Computed values

## loss of one H atom from adsorbed CH2C to the surface, forming CHC* and H*, on Si-terminated CoSi2(111)
RPBE//rev-vdW-DF2 results
remark: not checked against measurements
reaction energy at infinite separation of the adsorbed species: 0.24 eV

## the reaction CH2CHCHCH* + O* → CH2CHCHC* + OH* on Rh(111)
optB88-vdW//rev-vdW-DF2 results
remark: not checked against measurements
reaction energy at infinite separation of the adsorbed species: 0.17 eV

## amorphous SiO2 surface bearing 4.1 OH groups per nm², reaction O-H* + (O)2Al(OiPr)* → (O)3Al* + iPrOH (later ligand exchange; following O-H* + AlMe2(OiPr) → O-AlMe(OiPr)* + CH4 and then O-H* + O-AlMe(OiPr)* → (O)2Al(OiPr)* + CH4; the grafted Al is bonded to two O, one OH and one Si of the surface), A = 1.45 nm² per surface cell
HSE06-D3(BJ)//r2SCAN+rVV10 results
remark: not checked against measurements; one patch of a glass that a learned potential made
net reaction energy to the desorbed, separated products: 2.41 eV
reaction energy to the separated products at the best site found: 2.36 eV
reaction energy with products still adsorbed: 0.17 eV
E_des of the gaseous product: 2.24 eV

## uncovered (110) surface of SnO2 in the rutile structure, ligand transfer O* + CCl4 → O-CCl3* + Cl*, which hands Cl to a top Sn atom (originally bonded to 5 O), surface area of 1.29 nm² per cell
r2SCAN+rVV10 results
remark: not checked against measurements; other bonds change too; sensitive to the slab's thickness
reaction energy referenced to the separated reactants: -3.61 eV

## model native oxide of Mo: a-MoO3, 4.1 OH nm⁻², reaction O-H* + HfCp2Cl2 → O-Hf(C5H5)2Cl* + HCl (HfCp2Cl2 = dichlorobis(cyclopentadienyl)hafnium), A = 1.46 nm² per cell
HSE06-D3(BJ)//r2SCAN+rVV10 results
remark: not checked against measurements; one patch of a glass that a learned potential made
reaction energy from the separated reactants to the separated products: -0.34 eV

## H-covered Si(001)-2×1, strained by +3.0% in its plane, reaction H* + H* → H2(g) (recombinative desorption) at the two atoms of one dimer (Si-H and Si-H), 2.51 nm² cell
HSE06-D3(BJ)//r2SCAN+rVV10 with a ωB97M-V cluster correction results
remark: not checked against measurements
net reaction energy to the desorbed, separated products: 2.28 eV
reaction energy with products still adsorbed: 2.22 eV
E_des of the gaseous product: 0.06 eV

## CCHCHCHCC(a) → CCCHCHCC(a) + H(a) on the Mo(321) facet
RPBE//rev-vdW-DF2 results
remark: not checked against measurements
reaction energy at infinite separation of the adsorbed species: -0.32 eV

## otherwise H-covered Si(001)-2×1, with one Ga atom just under the site, reaction Ge2H6(g) → GeH3* + GeH3* (dissociative adsorption) at the two atoms of one dimer (bare Si and bare Si), 2.36 nm² cell
RPBE//r2SCAN+rVV10 results
remark: not checked against measurements; other bonds change too; the product isn't quite the equation's
energy of reaction, from isolated reactants to product: -0.16 eV

## amorphous HfO2 with 6.7 OH per nm², reaction PH3 → PH2* + H* (with the H going to the surface's O), 1.19 nm² cell
rev-vdW-DF2//r2SCAN+rVV10 results
remark: not checked against measurements; one patch of a glass that a learned potential made; other bonds change too
energy change from isolated reactants to adsorbed products, surface annealed: 0.13 eV

## loss of one H atom from adsorbed AlH(CH3)I to the surface, forming Al(CH3)I* and H*, on Al-terminated Al3Ti(110)
optB88-vdW//rev-vdW-DF2 results
remark: this method puts whole depositions too far uphill
reaction energy at infinite separation of the adsorbed species: 0.03 eV

## the reaction SiF3I* → SiF2I* + F* on Si-terminated NiSi2(111)
r2SCAN+rVV10//rev-vdW-DF2 results
remark: not checked against measurements
reaction energy at infinite separation of the adsorbed species: -0.80 eV

## dissociation of adsorbed SiFI into adsorbed SiI and adsorbed F on the Si-terminated (021) surface of C49-TiSi2 (indexed with a < c < b)
r2SCAN+rVV10//rev-vdW-DF2 results
remark: not checked against measurements
reaction energy at infinite separation of the adsorbed species: -0.23 eV

## amorphous InGaZnO4 surface bearing 6.9 OH groups per nm², reaction O-H* + TiCl4 → O-TiCl3* + HCl (first ligand exchange), A = 1.16 nm² per surface cell
ωB97M-V//r2SCAN+rVV10 results
remark: not checked against measurements; one patch of a glass that a learned potential made
reaction energy from separated reactants to separated products, best site found: -1.32 eV

## amorphous silicon oxycarbide with 9% C and no H (modelled as Si42C10O64), reaction Si-C + H2 → Si-H + H-C of one molecule with one Si-C bond, at one 2.05 Å bond picked for a low transition state, with the attacked Si bonded to 2 O and 2 C, and the leaving C to 4 Si at angles of 100°, 101° and 113° to the bond
PBE0-D3(BJ) on r2SCAN+rVV10 geometries results
remark: the same calculation in r2SCAN+rVV10 missed its lab check on reaction energies; the glass is a bond-switching model
ΔrE relative to the infinitely separated molecule and glass, negative if exoergic: -0.29 eV

## Si44N62H26 model of a-SiN:H with 20% hydrogen content, reaction Si-H + H2S → Si-SH + H2 of one molecule with one Si-H bond, a single 1.48 Å bond taken as typical, Si under attack has 1 Si–H and 3 Si–N bonds, leaving H is bonded to 1 Si
r2SCAN on r2SCAN+rVV10 geometries results
remark: the same calculation in r2SCAN+rVV10 missed its lab check on reaction energies; the glass is a bond-switching model
ΔEr (free gas + empty glass → reacted glass + free gaseous byproduct, < 0 if favorable): 0.11 eV

## reaction Ru(tmm)(CO)* → Ru(tmm)* + CO* on Ru/Si-terminated CsCl-type RuSi(110), tmm: trimethylenemethane
rev-vdW-DF2 results
remark: this method puts whole depositions too far uphill
reaction energy at infinite separation of the adsorbed species: 0.32 eV